Simulation summary

The C_i defect in Ge (at the measured lattice, charge +1, spin 1/2, about C2v symmetry, nucleus: Ge with 4 Ge at 2.43 to 2.45 Å, 7.04 Å from the atom with the most spin, mean of 4 alike) was studied in HSE06 (remark: the isotropic part lacks core polarization), where its isotropic hyperfine coupling A_iso of the ⁷³Ge nucleus equals -1.20 MHz and its ⁷³Ge axial hyperfine parameter b (defined by A∥ = a + 2b) equals -0.16 MHz.